Calculated properties

crystal; space group; system; measured; method; remark; surface energy per unit area [J m-2]
ScNiAs (scandium nickel arsenide); F-43m, cubic; (110)-oriented surface, without spin polarization; -; r2SCAN; -; 1.69
(331) pyrochlore Hf2Tb2O7 surface; -; -; -; r2SCAN; -; 1.34
RuMo2Se4 (ruthenium molybdenum selenide); P-1, triclinic; (101)-oriented surface; -; r²SCAN+rVV10; -; 0.59
(221) intermetallic VWTc2 surface; Fm-3m, cubic; -; -; r2SCAN; -; 3.25
W2Mo2C3 (tungsten molybdenum carbide); P63/mmc, hexagonal; (10-11)-oriented surface; -; PBEsol; -; 3.46
ZnGeTe2; I-42d; (213) surface; -; r2SCAN; perhaps lowered by a distortion; 0.16
(11-20) Zn2TeSe surface; R3m, rhombohedral; -; -; r²SCAN+rVV10; -; 0.43
Ta6MnFe17Ga8; I4mm; (101) surface; -; r2SCAN; -; 2.41
(210) CoAsTe surface; P213, cubic; without spin polarization; -; r2SCAN; -; 1.11
(01-15) intermetallic CaLa3Rh8 surface; R3m, rhombohedral; -; -; r2SCAN; -; 1.58
Fe2Co7Al2B8 (iron cobalt aluminum boride); I-4m2, tetragonal; (110)-oriented surface; -; r2SCAN; -; 2.24
(012) NiCoZr2GeSb surface; I212121, orthorhombic; without spin polarization; -; r2SCAN; -; 1.99
(100) rock-salt niobium monocarbide surface; Fm-3m, cubic; -; NbC (Fm-3m): mean surface energy = 2.35 J/m²; r2SCAN; -; 1.54
LiHf2N3 (lithium hafnium nitride); Immm, orthorhombic; (011)-oriented surface; -; r2SCAN; -; 1.40
(11-20) AlIr2ReY4CaH24 surface; R3m, rhombohedral; -; -; r2SCAN; -; 0.76
(10-12) sodium peroxide surface; P-62m, hexagonal; -; -; r2SCAN; may be polar; 0.80